ordered MgSn$_{0.5}$Ge$_{0.5}$O$_{3}$ (space group R3), +1% biaxial strain in the (11-20) plane; PBE+D3(BJ) (remark: doubtful); hole mass (harmonic mean over directions) 2.048 m_e
KLaSn$_{2}$O$_{6}$ (space group P4/mmm); PBE+D3(BJ) (remark: doubtful); hole mass (harmonic mean over directions) 1.867 m_e
argutite (germanium dioxide), +2% biaxial strain in the (100) plane; DFT (PBEsol); hole mass (harmonic mean over directions) 1.649 m_e; energy relative to the unstrained cell 8.937 meV/atom; mean in-plane stress, positive in tension 7.676 GPa
ZrSnS$_{3}$Se (space group P3m1); DFT (LDA) (remark: doubtful: the gap is so narrow that the bands may be inverted); hole mass (harmonic mean over directions) 0.290 m_e
ScInGa2O6 (space group R3), +1.5% biaxial strain in the (0001) plane, other dimensions held; DFT (PBEsol) (remark: doubtful); hole mass (harmonic mean over directions) 2.786 m_e
Hf3ZrO8 (space group P1), +1.5% biaxial strain in the (001) plane, other dimensions held; SCAN; hole mass (harmonic mean over directions) 1.829 m_e
YScGaN$_{3}$ (space group P3m1), -1% uniaxial strain along [11-20]; revPBE; hole mass (harmonic mean over directions) 0.652 m_e
cubic lanthanum aluminate, +1.6% biaxial strain in the (001) plane; DFT (PBEsol) (remark: doubtful); hole mass (harmonic mean over directions) 0.893 m_e
lithium metavanadate (space group R$\bar{3}$); DFT (PBE); hole mass (harmonic mean over directions) 1.885 m_e
orthorhombic ZnSiN2 (space group Pna21), +0.75% uniaxial strain along [100]; DFT (PBE); hole mass (harmonic mean over directions) 1.165 m_e
SbNb$_{2}$VO$_{10}$ (space group Pm); DFT (PBE); hole mass (harmonic mean over directions) 3.042 m_e
Sc$_{3}$Al$_{2}$InN$_{6}$ (space group P1), P1 order; LAK; hole mass (harmonic mean over directions) 0.648 m_e